Simulation summary

compound & symmetry & case & theory & relative volume variation [%] \\
\hline
Cd2Bi & P63/mmc & at 3 GPa & PBE & -5.850 \\
HfO2SSn & P4/mmm & at p = 2 GPa & r2SCAN & -1.559 \\
Ti2CoAl3 & P4mm & at 2.5 GPa & PBEsol & -1.867 \\
ClPW & P-6m2 & at p = 1 GPa & PBE+D3(BJ) & -1.513 \\
C2Si7Sn3 & P3m1 & at p = 2 GPa & PBEsol & -2.537 \\
YSc2Al2N5 & R3m & at 3 GPa & PBE & -1.445 \\
BrCl4Li5 & I4/mmm & at p = 8 GPa & PBEsol & -15.39 \\
Ge3Si5Sn2 & R3m & at p = 0.5 GPa & PBEsol & -0.761 \\
wurtzite AsGa & P63mc & at p = 0.5 GPa & PBE & -0.783 \\
Al2Cu & I4/mmm & at p = 12 GPa & PBEsol & -8.906 \\
ClI2PbTl & P4/mmm & at p = 3 GPa & PBEsol & -10.55 \\
O6PbSrTi2 & P4/mmm & at p = 3 GPa & r2SCAN & -1.508 \\
MgS & P63mc & at p = 3 GPa & PBEsol & -4.564 \\
HfO8TiZr2 & P-4m2 & at p = 16 GPa & PBEsol & -6.730 \\
ClLiNNb & P-6m2 & at p = 12 GPa & PBEsol & -11.82 \\
Li2MgO6Si2 & R-3 & at p = 3 GPa & PBE & -5.877 \\
As2BiCd3N & P-6m2 & at p = 3 GPa & r2SCAN & -4.527 \\
ClCs2I5Sn & I4mm & at p = 2 GPa & PBE & -15.28 \\
S2W & P63/mmc & at p = 2 GPa & PBE+D3(BJ) & -3.205 \\
Ba3O9Ti2Zr & P4mm & at p = 5 GPa & PBEsol & -2.843 \\
MgZnO2 & P-4m2 & at 4 GPa & PBEsol & -2.801 \\
S2SnZn & P-6m2 & at p = 0.5 GPa & rev-vdW-DF2 & -2.644 \\
BiO4Sb & P-4m2 & at p = 4 GPa & PBE & -3.495 \\
AlGa2P3 & I-4m2 & at p = 2 GPa & PBE & -2.379 \\
B2Mo & P63/mmc & at p = 8 GPa & PBEsol & -2.410 \\
Co4GeNi & P-6m2 & at p = 2.5 GPa & r2SCAN & -1.266 \\
N5Nb3Zr2 & R-3m & at p = 1.5 GPa & r2SCAN & -0.497 \\
AgCu6In5 & P3m1 & at p = 2 GPa & r2SCAN & -2.532 \\
Al4C2Ge & R3m & at p = 2 GPa & PBE & -2.028 \\
O3Ti2 & R-3m & at p = 1.5 GPa & PBE & -7.239 \\
Al2As6Ga5Sb & R3m & at p = 6 GPa & PBEsol & -7.389 \\
B6P & R-3m & at p = 1.5 GPa & PBE & -0.745 \\